Calculated properties

zinc-blende ZnO, As(Zn) center, 1/16 substitution / r²SCAN+rVV10 (remark: doubtful: it includes the strain energy of another functional's geometry) / substitutional energy 3.76 eV
triclinic Al₂Au₈Mg [P1̄], Hg(Al) center, 1/6 substitution / r²SCAN+SOC (remark: doubtful: it includes the strain energy of another functional's geometry) / substitutional energy 1.35 eV
orthorhombic ZrLaNO₂ [Pnma], P(N) center, 1/8 substitution / PBEsol (remark: doubtful: the cell isn't fully relaxed) / substitutional energy 2.26 eV
Ni2AuSe3 [P-3m1], Pt substituting for Ni (6-fold site), 1 in 12 / r²SCAN+rVV10 / substitutional energy -0.05 eV
cubic iridium dioxide (IrO₂) [Pa3̄], As(O) center, 1/16 substitution / r2SCAN (remark: doubtful) / substitutional energy 3.53 eV
monoclinic Ba₄Ge₂O [P2₁/m], Sn(Ge) center (site 1 of 2), 1/8 substitution / PET-OMAD-S (machine-learned potential) / substitutional energy -0.31 eV
trigonal Bi₂Te [P3̄m1], Sn(Bi) center (site 2 of 3), 1/24 substitution / LDA (remark: doubtful: it includes the strain energy of another functional's geometry) / substitutional energy -0.35 eV
triclinic V₃TiO₈ [P1], Fe(V) center (site 1 of 3), 1/9 substitution / r2SCAN / substitutional energy 3.00 eV
tetragonal SnInAg₂Te₄ [I4̄2m], Al(Sn) center, 1/4 substitution / MACE-MPA-0 (machine-learned potential) / substitutional energy -0.77 eV
tetragonal Al₄TaTi [I4̄m2], Sn(Al) center (next to 8 Al and 4 Ti), 1/16 substitution / r2SCAN / substitutional energy 1.09 eV
CuInSiSe4 [I-4], Al substituting for Si, 1 in 5 / r2SCAN / substitutional energy -0.56 eV
Ba2CuGa3Al4 [C222], Si substituting for Ga (5-fold site), 1 in 9 / r²SCAN+SOC (remark: doubtful: it includes the strain energy of another functional's geometry) / substitutional energy 0.26 eV
SiGe [P1], Bi substituting for Si (site 6 of 7), 1 in 14 / HSE06 (remark: doubtful: it includes the strain energy of another functional's geometry) / substitutional energy 1.68 eV
Ir2CuZn5 [I4/mmm], Rh substituting for Ir, 1 in 8 / r²SCAN-L (remark: doubtful: it includes the strain energy of another functional's geometry) / substitutional energy -0.47 eV
BiInMn2O6 [R3], Co substituting for Mn (site 1 of 2), 1 in 8 / LDA (remark: doubtful: it includes the strain energy of another functional's geometry) / substitutional energy 1.87 eV
stannite ZnCu₂SiTe₄, Ge(Zn) center, 1/4 substitution / LDA (remark: doubtful: it includes the strain energy of another functional's geometry) / substitutional energy 1.56 eV
cubic InPd₇ [Fm3̄m], Hg(In) center, 1/4 substitution / MS-B86bl (remark: doubtful: it includes the strain energy of another functional's geometry) / substitutional energy 1.37 eV
orthorhombic Al₄Pt₃IrCa₂ [C222], Sn(Al) center (site 1 of 3), 1/12 substitution / HSE06 / substitutional energy 0.84 eV
BaIr2Sn2 [Cmme], Al substituting for Sn (4-fold site), 1 in 12 / vdW-DF-cx (remark: doubtful: it includes the strain energy of another functional's geometry) / substitutional energy -0.41 eV
IrCu2 [P-3m1], Co substituting for Cu, 1 in 18 / PBEsol / substitutional energy 0.51 eV
rhombohedral potassium lanthanum sulfide (KLaS₂) [R3̄m], Ti(La) center, 1/7 substitution / PBEsol / substitutional energy 3.06 eV
Zr3AlN [Cmcm], Ti substituting for Zr (14-fold site), 1 in 18 / optPBE-vdW / substitutional energy 0.35 eV
trigonal RuSrTeO₆ [P312], F(O) center, 1/18 substitution / SevenNet-0 (machine-learned potential) / substitutional energy -0.86 eV
orthorhombic Pt₂Nb [Immm], Ag(Nb) center, 1/9 substitution / HSE06 (remark: doubtful: it includes the strain energy of another functional's geometry) / substitutional energy 3.08 eV
tetragonal Cu₂MgGeTe₄ [I4̄2m], Hg(Cu) center, 1/10 substitution / HSE06 (remark: doubtful: it includes the strain energy of another functional's geometry) / substitutional energy 0.82 eV
hexagonal HfNi₆Ge₄ [P6̄m2], Fe(Ni) center (11-fold site), 1/18 substitution / HSE06 (remark: doubtful: a missing or small moment may come from starting with too little spin, or none) / substitutional energy 1.92 eV
MnPtCu2 [P4/mmm], Co substituting for Pt, 1 in 8 / r2SCAN / substitutional energy 1.48 eV
Ti2Si3C5 [Imm2], N substituting for C (next to 4 Si), 1 in 25 / LDA (remark: doubtful: it includes the strain energy of another functional's geometry) / substitutional energy -2.28 eV
tetragonal Rh₂CeSi₂ [I4/mmm], Ir(Rh) center, 1/10 substitution / r2SCAN (remark: doubtful: it includes the strain energy of another functional's geometry) / substitutional energy -0.06 eV
ScNi2P2 [P-3m1], Zr substituting for Sc, 1 in 6 / r²SCAN+SOC / substitutional energy -0.07 eV
thortveitite-type In2Ge2O7 [C2/m], Nb substituting for In, 1 in 6 / r²SCAN+D3(BJ) / substitutional energy -0.58 eV
tetragonal Ni₂CoW [I4/mmm], Al(Ni) center, 1/18 substitution / MACE-MPA-0 (machine-learned potential) / substitutional energy -0.01 eV